First-principles data

According to PET-OMat-S (machine-learned potential), Sn2GeSi in P-4m2, tetragonal ((001) biaxial strain, ε = -1.5%) (remark: without LO-TO splitting) has a highest Γ-point phonon frequency of 329 cm-1.
According to PBEsol, CoAg2Al in P3m1, trigonal (remark: without LO-TO splitting) has a highest Γ-point phonon frequency of 330 cm-1.
At the PET-OMat-S (machine-learned potential) level, Pb2Mg3S4Se in Imm2, orthorhombic (remark: without LO-TO splitting) shows a highest Γ-point phonon frequency of 339 cm-1.
According to r²SCAN, MgGeN2 in P3m1 (+3% uniaxial strain along [0001], other dimensions held) (remark: without LO-TO splitting) has a highest Γ-point phonon frequency of 812 cm-1.